First-principles data

## zinc-blende SiGe
GFN1-xTB (tight binding) results
relative total energy (I-4m2 phase taken as zero): -420.6 meV per atom

## SiIn [F-43m]
PW91 results
remark: doubtful: it includes the strain energy of another functional's geometry
relative total energy (I-4m2 phase taken as zero): 44.24 meV per atom

## SnGe [No. 186]
LAK results
relative total energy (I-4m2 phase taken as zero): -381.2 meV per atom